Computed values

When Ba$_2$Sr$_4$N$_3$H$_3$ [#12] is calculated with HSE06, the shortest distance from N to its first shell of neighbours is 2.550 Å and the longest distance from N to its first shell of neighbours is 2.697 Å.
We ran PBEsol on KCN [Cc] and found that its shortest distance from N to its first shell of neighbours is 1.177 Å and its longest distance from N to its first shell of neighbours is 1.177 Å.